## gaseous AlH2(nBu)⁺, doublet, cation of: butyldihydridoaluminium
ωB97X-D3(BJ) results
net atomic charge of aluminum in the Hirshfeld scheme: 0.60 e
Hirshfeld charge of each terminal hydrogen attached directly to the central aluminum: -0.11 e
Hirshfeld charge on the butyl ligand: 0.61 e
Hirshfeld spin population on the Al atom: 0.16
integrated spin density per monoatomic H ligand of the central Al (Hirshfeld partitioning): 0.03
Hirshfeld spin population on the butyl ligand: 0.77

## bare Ta(110), surface Ta atom (bonded to 10 Ta, and to 2 C and 2 O of the adsorbate; level with the adsorbate-free surface's top heavy atom) beside the adsorbed product of the step Ru(dmbd)(CO)3 → Ru(dmbd)(CO)2* + CO* (dmbd = 2,3-dimethylbutadiene), coverage 0.81 per nm²
PBEsol ΔSCF on r2SCAN+rVV10 geometries results
remark: its lab check passed, but had no case like this; the product may have lower forms
Ta 4f7/2 core-electron binding energy (CEBE) from E_F on a scale anchored to one measured line: 22.33 eV
Ta 4f7/2 CLS relative to the substrate component: 0.77 eV

## copper arsenide Cu2As (P4/nmm, tetragonal)
r2SCAN results
remark: not checked against measurements
ρ₀λ product along a (constant mean free path approximation): 9.37 ×10⁻¹⁶ Ω m²
ρ₀λ product along c (constant mean free path approximation): 13.2 ×10⁻¹⁶ Ω m²
direction-averaged ρ₀λ product (constant mean free path approximation): 10.4 ×10⁻¹⁶ Ω m²

## adsorbed SiN(CH3)2 on the silicon-terminated (210) surface of HfSi (indexed with b < c < a)
r2SCAN+rVV10//rev-vdW-DF2 results
remark: the same calculation in rev-vdW-DF2 missed its lab check
formation energy w.r.t. CH4(g) + NH3(g) + SiH4(g) + H2(g): 0.92 eV

## HfO2 (polar orthorhombic, No. 29) doped with Gd and Ta on 12.5% and 12.5% of the cation sites respectively, fully relaxed, one Hf24Gd4Ta4O64 SQS, uniform switching through the tetragonal P4_2/nmc structure
r2SCAN results
remark: not checked against measurements
energy of the switched state referenced to the as-built state, dopants staying on the same sites: -3.9 meV per formula unit
half the switched polarization along c: 50.6 μC/cm²

## trimethylsilylated α-cristobalite SiO2(101) (2.4 OSiMe3/nm², 2.4 OH/nm²), N atom (in C2H6N; bonded to 2 C, and to C of the surface) of reacted Sn(NMe2)4 (split into C4H12N2Sn (with no bond to the surface), C2H6N (on Si) and C3H9N (with CH3 from the slab, with no bond to the surface)), coverage 0.61 × 10¹⁴ cm⁻²
PBEsol ΔSCF on r2SCAN+rVV10 geometries results
remark: its lab check passed, but had no case like this; one of several forms of this termination; other products may be lower
nitrogen 1s ionisation energy referred to the adsorbate-free surface's vacuum level after calibration against a single measured line: 404.55 eV

## Ge, (Sb_Ge–V_Ge) defect complex, overall spin moment 2 μB when the defect charge is -1, 1 μB when it is -2
HISS results
remark: the spin is unsure
configuration-coordinate difference ΔQ between the q = -1 and q = -2 equilibrium geometries: 2.71 amu^½ Å
largest atomic displacement between the -1 and -2 charge states: 0.13 Å

## cleavage of the SiFBr–Cl bond in gas-phase SiFClBr
CCSD(T)//ωB97X-D3(BJ) results
remark: not checked against measurements
bond strength (BDE, 0 K): 2.72 eV

## wurtzite AlN with Be on 4.17% of the cation sites and Zr on 4.17% of the cation sites, stress-free, one quasi-random Al44Be2Zr2N48 cell, single domain
PBEsol results
remark: not checked against measurements
second-order elastic constant C11: 358 GPa
second-order elastic constant C12: 136 GPa
second-order elastic constant C13: 113 GPa
second-order elastic constant C33: 324 GPa
second-order elastic constant C44: 106 GPa

## an isolated pair of neutral Ne and Sr atoms, lowest electronic state found, classical scattering by the repulsive part of the potential, by centre-of-mass energy
scalar-relativistic ωB97M-V results
remark: not checked against measurements
diffusion cross section at 100 eV: 3.15 Å²
diffusion cross section at 300 eV: 1.79 Å²
diffusion cross section at 1000 eV: 0.885 Å²
diffusion cross section at 3000 eV: 0.397 Å²

## adsorbate-free Mo(110) surface, ordered monolayer of the thiol C12H26S (R-SH → RS* + ½ H2, R = dodecyl)
BEEF-vdW on rev-vdW-DF2 geometries results
remark: this kind of calculation missed its lab check
surface coverage that minimizes the energy per molecule (out of 3.58, 4.09 and 4.77): 3.58 molecules/nm²

## a Si dangling bond (backed by three Si) near the interface of HfO2/SiO2 on Si(001), 0.6 Å into the Si from interface 4, the lower (001) face of Si against SiO2, total charge 0, reaction: Si-H + H2O → Si-OH + H2
r2SCAN+rVV10 results
remark: one path at one site in one model; an end point may not be fully relaxed; the products have a lower arrangement; not checked against measurements
barrier height for the reverse reaction: 1.70 eV

## Si(100)-(2×1) with one OH and one H coadsorbed on each dimer in a non-alternating arrangement along the row, Al atom (in C2H6Al; bonded to 2 C, and to 2 O of the surface) of reacted AlMe3 (split into C2H7AlO (with OH from the slab, on O) and CH3 (on Si)), coverage 0.85 × 10¹⁴ cm⁻²
r2SCAN ΔSCF on r2SCAN+rVV10 geometries results
remark: not checked against measurements; other products may be lower
E_B(Al 2p3/2) − E_B(Al 2p3/2, Al bonded to 3 C in gaseous AlMe3): -1.74 eV
initial-state part of the Al 2p3/2 shift (relative to Al bonded to 3 C in gaseous AlMe3): -0.29 eV
final-state (screening) part of the Al 2p3/2 shift (relative to Al bonded to 3 C in gaseous AlMe3): -1.45 eV

## hydrogenated amorphous silicon nitride (a-SiN:H, 20 at.% H, Si44N62H26 supercell), reaction Si-N + H2 → Si-H + H-N of one molecule with one Si-N bond, one bond chosen as representative, 1.71 Å long, coordination 4 N at the attacked Si and 3 Si at the leaving N, angles to the bond at that N 111° and 131°
r2SCAN on r2SCAN+rVV10 geometries results
remark: the same calculation in r2SCAN+rVV10 missed its lab check on reaction energies; the glass is a bond-switching model; the attacked bond doesn't fully break
Δ_rE relative to the infinitely separated molecule and glass, negative if exoergic: 1.91 eV

## hydroxylated monoclinic HfO2(-111), with 2.3 terminal OH, 2.3 bridging OH and 2.3 H2O per nm², etch step *Hf + *OH + HF(g) + HF(g) → *Hf-F + HF(g) + H2O(g) (HF turning OH into H2O, with a second HF as the proton's relay), 1.31 nm² cell
transition-state theory on RPBE//r2SCAN+rVV10 results
remark: not checked against measurements; a barrierless path may exist; a higher saddle may lie on the way; a lower path may exist; the products lie above the transition state; the saddle covers only a later part of the step
log10 of the rate constant of crossing the barrier in s⁻¹ from the start of the path, 25 °C: 11.6

## V_O+H complex in a-InGaO with In:Ga = 3:1, site-averaged
r2SCAN + transition-state theory results
remark: a learned potential made the glass; not checked against measurements; in r2SCAN it would probably ionise first at some sites
log₁₀ Γ (Γ in s⁻¹), minimum-barrier hop from metal-bonded H to hydroxyl, charge +1, T = 100 °C: -1.0
log₁₀ Γ (Γ in s⁻¹), minimum-barrier hop from metal-bonded H to hydroxyl, charge +1, T = 250 °C: 3.0
log₁₀ Γ (Γ in s⁻¹), minimum-barrier hop from metal-bonded H to hydroxyl, charge +1, T = 400 °C: 5.3

## gaseous Ti(O)H2, name: dihydridooxotitanium
binary-encounter-Bethe (BEB) theory on Hartree-Fock orbitals with an ωB97M-V threshold results
remark: not checked against measurements; Hartree-Fock's electronic state may differ from DFT's
total cross section for ionization by electron impact at 12 eV: 0.153 Å²
total cross section for ionization by electron impact at 15 eV: 0.937 Å²
total cross section for ionization by electron impact at 20 eV: 2.44 Å²
total cross section for ionization by electron impact at 30 eV: 4.25 Å²
total cross section for ionization by electron impact at 50 eV: 5.57 Å²
total cross section for ionization by electron impact at 70 eV: 5.88 Å²

## the reaction Ti(N(CH3)2)2(Cp)* → Ti(N(CH3)2)2* + (Cp)* on Al-terminated γ-TiAl(110)
optB88-vdW//rev-vdW-DF2 results
remark: the same calculation in rev-vdW-DF2 missed its lab check; the saddle has no imaginary mode on a rigid slab; DFT didn't follow the whole path
E_a from the adsorbed reactant: 1.42 eV

## monoclinic ZrO2 (P21/c, monoclinic), point defect Sr_Zr
r2SCAN results
no. of unpaired electrons for defect charge 0: 0.0
no. of unpaired electrons for defect charge -1: 1
no. of unpaired electrons for defect charge -2: 0.0

## PF2O* dissociation to PF2* + O* at the (111) surface of iridium
RPBE//rev-vdW-DF2 results
E_a from the adsorbed reactant: 1.95 eV

## Ru (P63/mmc, hexagonal), (0001) cleavage with N occupying interstitial sites on the fracture plane, Γ_N = 3.95 nm⁻² (1 per 4 primitive 2D cells), cell charge q = 0, cut between atomic planes spaced by 2.13 Å, post-cleavage state with N on the geometry-optimized surface
r2SCAN results
q_Bader(N): -0.90 e
closest N-Ru contact: 1.924 Å
height of nitrogen relative to the outermost substrate atom: 1.02 Å

## rutile SnO2 (P42/mnm), In on Sn's site next to interstitial H, in its lowest form at each charge
HSEsol results
remark: the supercell may bias an open shell's anisotropy; not checked against measurements
sensitivity of the defect formation energy to biaxial tensile strain in the (001) plane, charge state +1, electron chemical potential at the VBM: -110 meV/%
rate of change of the formation energy with uniaxial-stress tensile strain along [100], q = +1, Fermi energy at the valence band edge, lowest value over orientations: -50 meV/%
strain coefficient of the formation energy (tension positive) for uniaxial loading along [100] with free lateral relaxation, most positive over orientations, charge +1, Fermi level at E_V: 6 meV/%

## NiSi2, (113) surface, fluorite structure, unreconstructed, terrace ending in a whole Si-Ni-Si layer, vicinal to (111), second lowest-energy edge termination in PBEsol at midway chemical potentials, whose least coordinated atom is Si with 5 neighbours, with 1 more Si atom per period than the crystal and its terraces would have
RPBE on rescaled PBEsol geometries results
remark: not checked against measurements
work function: 4.65 eV

## dissociation of NH2OH into H⁺ and NH2O⁻ in aqueous solution, ligand, in any protonation state: hydroxylamine
r2SCAN-D4/SMD//B3LYP-D4 with no outer waters and a literature proton hydration energy results
remark: the same calculation in ωB97M-V/SMD missed its lab check; the method's mean absolute error on like measurements is 3.4 log units
acidity constant pK_a at 25 °C: 26.2

## amorphous Si3N4 with surface densities of 4.3 NH2 and 4.3 NH per nm², Mo(CO)6 adsorbed on a full inhibitor layer of butyltrihydroxysilane (bound by Si(nBu)(OH)3 + NH2* → SiC4H11O3* + NH3; 3.4 per nm²), less one molecule per cell,, 10 Pa gas pressure, 1.16 nm² cell
transition-state theory on optB88-vdW//r2SCAN+rVV10 results
remark: not checked against measurements; one patch of a glass that a learned potential made; the reference layer relaxed to a lower form; the slab has a lower form; with estimated vibrations
log10 θ_mol,eq (fractional, non-reactive) at 250 °C: -2.7

## NiSi(010) (Pnma, b < a and b < c) with 7.1 F atoms per nm² adsorbed on the clean surface, reaction 1/2 F2(g) → F(surface), 1.13 nm² supercell
RPBE//r2SCAN+rVV10 results
remark: not checked against measurements; a rebuilt layer, which a real surface needn't reach; the starting surface has a lower form
mean ΔE_rxn from zero up to this coverage: -3.82 eV
mean energy change of the reaction on going from 3.5 nm⁻² to this coverage: -3.53 eV

## hydroxylated (0001) slab of wurtzite ZnO (bridging OH: 5.6 nm⁻²), O atom (in C2H3O2; bonded to C, and to Zn of the surface; one of 2 alike) of reacted acetic acid (split into C2H3O2 (on Zn) and H (on O)), coverage 0.92 × 10¹⁴ cm⁻²
r2SCAN+rVV10 results
remark: the slab has an unscreened polarization field; other products may be lower
bond distance R(O–C): 1.26 Å
d(O–Zn_surf): 2.05 Å
vertical distance above the highest heavy atom of the adsorbate-free surface: 0.8 Å

## Y-substituted wurtzite AlN (16.7% cation-site substitution), (0001) thin film under -2% biaxial strain, one quasirandom Al40Y8N48 supercell, monodomain state
LDA results
remark: the same calculation in r2SCAN+rVV10 missed its lab check
out-of-plane d33,f of a substrate-clamped film: 4.73 pm/V

## gas-phase reaction RhCp(C2H4)(CO) → RhCp(CO) + C2H4
CCSD(T)//PBE0-D3(BJ) results
remark: not checked against measurements; a ground state's spin is unsure
DH_298 (bond dissociation enthalpy): 206.5 kJ/mol

## reaction of [ReO2F3(H2O)] with HF in water to give [ReO2F3(HF)] and H2O
PBE0-D3(BJ)/SMD//B3LYP-D4 with no outer waters results
remark: not checked against measurements, and ωB97M-V/SMD's mean absolute error on binding constants is 8.1 log units
log K at 25 °C: -8.0

## gas-phase dissociation Ga(CH2SiMe3)Cl2⁺ → Ga(CH2SiMe3)Cl⁺ + Cl
ωB97M-V//ωB97X-D3(BJ) results
remark: not checked against measurements
0 K dissociation energy: 1.50 eV

## aluminum nitride AlN, point defect Re_Al, charge 0, atom: N with 4 Al at 1.91 to 1.95 Å and 1 Re at 2.58 Å, 2.6 Å from the defect
PBEsol ΔSCF on r2SCAN geometries results
remark: such values missed their lab check
N 1s core-electron binding energy shift (ΔCEBE) relative to the pristine lattice: 0.39 eV